orthorhombic Ti2ICl3 (No. 31) by r2SCAN+U+rVV10 => formation energy -1.64 eV atom⁻¹
tetragonal lanthanum platinum silver germanide La2Pt4AgGe3 (No. 115) by r²SCAN => formation energy -0.91 eV atom⁻¹
Sr2Ni2Sn2N (C2/m) by r²SCAN => formation energy -0.56 eV atom⁻¹
hexagonal Pb5As3O9Cl (No. 176) by r²SCAN => formation energy -1.37 eV atom⁻¹